{"formula": "Ba2CuF6", "sg": "Cmce", "case": "neutral F vacancy (12-fold site), 36-atom cell", "xc": "r²SCAN0", "remark": "doubtful: the k-mesh, or the interpolation on it, may be too coarse", "calculated electronic gap between occupied and empty levels [eV]": 0.597}
{"formula": "rhombohedral Al5InAs6", "sg": "R3", "case": "neutral arsenic vacancy defect (VAs) (site 4 of 4), 24-atom supercell", "xc": "HSE06", "calculated electronic gap between occupied and empty levels [eV]": 0.000, "largest on-site spin moment [Bohr magnetons]": 0.071}